Simulation summary

## monoclinic β-Ga2O3 (C2/m) with 4.17% of the Ga atoms replaced by As (1.6×10²¹ cm⁻³), periodic array of neutral dopants, site beside 6 O, at the undoped r2SCAN lattice, site symmetry m
r2SCAN results
remark: not checked against measurements; another form is close in energy, and other methods may prefer it
mean nearest-neighbor distance of As: 2.120 Å
shortest nearest-neighbor distance of As: 1.937 Å
longest nearest-neighbor distance of As: 2.323 Å
displacement of As from the lattice site: 0.10 Å
mean nearest-neighbor distance of the replaced atom in the undoped host: 1.998 Å
mean linear lattice strain if the cell were freed: 0.464 %